1. Sr4PdAu7Sn2Ge6 [I-42m, #121]: r2SCAN meta-GGA density 9.407 g/cm³, mean distance to the nearest neighbour 2.768 Å, lattice constant a 6.373 Å, lattice constant c 21.81 Å, mean distance from Pd to its 4 nearest neighbours 2.557 Å, mean distance from Au to its 4 nearest neighbours 2.673 Å
2. ordered Hf0.5Ti0.5MoN2 [C2/m, #12], neutral vacant Hf site, 32 atoms/cell: DFT (PBEsol) (remark: doubtful: it relaxed to a cell whose proportions differ from the given one's by over 8%) density of states within about 0.4 eV of the Fermi level 0.497 states/eV per atom
3. FrCuO [Cmcm, #63], (100) face, film thickness 12.2 Å: DFT (PBEsol) electron affinity 1.7 eV
4. La2Rh2Ga [Cmce, #64]: PET-OMat-S (machine-learned potential) shear modulus (Hill average) 15.83 GPa, Young's modulus (Hill average) 44.58 GPa, Poisson's ratio (Hill average) 0.408, longitudinal speed of sound in a polycrystal 3.528 km/s, transverse speed of sound in a polycrystal 1.390 km/s, elastic Debye temperature 166.3 K
5. PbSnS2 [Pmmn, #59], (100) face, film thickness 8.2 Å: WC calculated band gap 1.0 eV [experiment: bulk PbSnS2 (Pnma): optical gap = 1.05 eV]
6. Ti3ZnN [P63/mmc, #194], neutral H interstitial defect, 30 atoms/cell: optPBE-vdW density of states within about 0.4 eV of the Fermi level 0.480 states/eV per atom
7. HfZr2SnS8 [P3m1], Sb substituting for S (site 1 of 8), 1 in 24: mTASK (remark: doubtful: the moment doesn't fit the electron count, so bands are partly filled on this k-mesh) calculated widest gap near the Fermi level 0.351 eV, calculated gap between filled and empty levels 0.000 eV
8. Nb2Pd [Fmmm, #69], (100) face, film thickness 3.6 Å: MACE-MPA-0 (machine-learned potential) surface energy 2.1 J/m²
9. TeSeO4 [Cc, #9]: DD-RSH-CAM calculated widest gap near the Fermi level 5.164 eV, calculated gap between filled and empty levels 5.164 eV
10. Mg3NiAu2 [P4/mmm, #123]: r2SCAN meta-GGA lattice constant a 3.175 Å, lattice constant c 9.634 Å, density 8.985 g/cm³, mean distance to the nearest neighbour 2.735 Å, mean distance from Ni to its 8 nearest neighbours 2.669 Å
11. TaRu3Al2 [P4/mmm, #123]: r2SCAN+SOC density of states within about 0.2 eV of the Fermi level 0.328 states/eV per atom
12. NbWMoCo5 [Amm2, #38], neutral vacant W site, 32 atoms/cell: DFT-LDA density of states within about 0.4 eV of the Fermi level 1.298 states/eV per atom, spin polarisation near the Fermi level -3.56 %, net spin moment of the cell 4.195 μB, largest spin moment on one atom 0.687 μB
13. Au13Cu2 [P-1, #2], Zn substituting for Au (site 6 of 7), site fraction 1/26: HSE06 hybrid DFT substitution energy -0.6 eV
14. Mn3Fe5 [R-3m, #166]: PET-OMat-S (machine-learned potential) (remark: not the ground state) elastic constant C44 63.49 GPa, Poisson's ratio (Hill average) -0.167, longitudinal speed of sound in a polycrystal 3.699 km/s, transverse speed of sound in a polycrystal 2.797 km/s, elastic Debye temperature 403.3 K
15. Hf3S2SeTe3 [Cm], neutral Te-on-S antisite (site 2 of 2), 27-atom cell, from the pure elements: MS0 (remark: doubtful: it includes the strain energy of another functional's geometry) defect formation energy 1.3 eV
16. Si2SSe3 [Cm], I substituting for Se (site 1 of 3), 1 in 24: rVV10 (remark: doubtful: the moment doesn't fit the electron count, so bands are partly filled on this k-mesh) net spin moment of the cell 0.750 μB, largest spin moment on one atom 0.090 μB
17. YAu [Cmcm], (100) surface, 11.1 Å film: TM density of states within about 0.2 eV of the Fermi level 0.827 states/eV per atom
18. ordered Cd0.2Hg0.8Se0.4Te0.6 [R3m, #160]: DFT (PBEsol) volume 32 Å³ per atom
19. Ta2WMo2S10 [Cm, #8], two-dimensional structure, layer number N = 1: r2SCAN+D3(BJ) energy of formation -1.0 eV per atom
20. InTeS [Cmcm]: r2SCAN meta-GGA lattice constant a 3.993 Å, lattice constant b 14.23 Å, lattice constant c 5.646 Å
21. Y3PtGa3Sn2 [P31m, #157], neutral C interstitial defect, 27 atoms per supercell, pure elements as reference: r2SCAN+SOC (remark: doubtful: it includes the strain energy of another functional's geometry) defect formation energy 1.4 eV
22. CaMg8Rh4 [I4/mmm, #139]: MS2 (remark: doubtful: it includes the strain energy of another functional's geometry) energy of formation -0.3 eV per atom
23. Y2NiF8 [C2/m, #12], (110) face, film thickness 5.5 Å: DFT (PBEsol) ionization potential 4.7 eV
24. Ta4Mo2RuCo [R-3m, #166], Ti substituting for Mo, site fraction 1/8: PBEsol+DMFT largest lasting moment of a d shell in the paramagnet 0.790 μB, largest instantaneous moment of a d shell 1.664 μB